DFT-HSE06 predicts that N interstitial migration in bixbyite scandia (-3 charge state) (remark: In r2SCAN a form with the displaced host atom further from the guest, or the host further rearranged, lies up to 0.3 eV below the lowest compact form) has a migration barrier (in all three dimensions) of 2.27 eV. r²SCAN on a learned potential's paths gives O migration by the vacancy mechanism in RuIr3O8 [Immm] (path: the easiest) a migration barrier of 3.19 eV. DFT-HSE06 predicts that Li interstitial migration in cuprite copper(I) oxide (+1 charge state) (remark: this method missed its lab check) has a migration barrier (in all three dimensions) of 0.03 eV. DFT-r2SCAN predicts that Ta interstitial migration in zinc-blende ZnS (+2 charge state, unpaired electrons: 3) (remark: If the spin changes on the way, to 1 unpaired electrons, the barrier in r2SCAN could be as low as 1.21 eV; If the spin changes on the way, to 1 unpaired electrons, the barrier in HSE06 could be as low as 1.48 eV) has a migration barrier (in all three dimensions) of 1.49 eV.